crystal, symmetry, system, theory, remark, result
nickeline (NiAs), P63/mmc, "(10-10) top surface, current along [-12-10], single crystal with fully diffuse surfaces", r2SCAN + a Boltzmann size-effect model, not checked against measurements; its bulk resistivity comes from a calculation that missed its lab check; the lattice has imaginary phonons at 295 K in one or more functionals, square-wire resistivity at 295 K and 5 nm linewidth 35.6 μΩ cm; square-wire resistivity at 295 K and 10 nm linewidth 24.9 μΩ cm; square-wire resistivity at 295 K and 20 nm linewidth 19.7 μΩ cm
Cr single atom on a free-standing 1H-MoSe2 monolayer with a single O-for-Se substitution in the top Se layer, -, -, RPBE on r2SCAN+rVV10 geometries, not checked against measurements; assumes that the spin changes freely, "energy barrier for penetration through the sheet from above, measured from the landing site 1.85 eV; bottom-to-top penetration barrier (E_b) from the as-landed adsorbed state 1.69 eV"
amorphous InGaZnO4 quenched at 3 K/ps, -, "In atom (bonded to 6 O; 2.97 Å from the defect) at interstitial H (charge +1; as a hydroxyl; nearest metals Zn at 2.4 Å, Zn at 2.4 Å, In at 2.5 Å, Ga at 2.6 Å and Ga at 2.9 Å)", HSE06 on r2SCAN geometries, "such values missed their lab check, which had only other elements; a learned potential made the glass; includes a lasting rearrangement of the glass", C_Q(¹¹⁵In) -143 MHz
reaction Ru(cymene)(chd)* + O* → Ru(cyclo[C(C(CH3)2)CHCHC(CH3)CHCH])(chd)* + OH* on Ru(10-11), -, "chd: 1,3-cyclohexadiene, cymene: p-cymene", RPBE//rev-vdW-DF2, -, E_a relative to separately adsorbed reactants 1.54 eV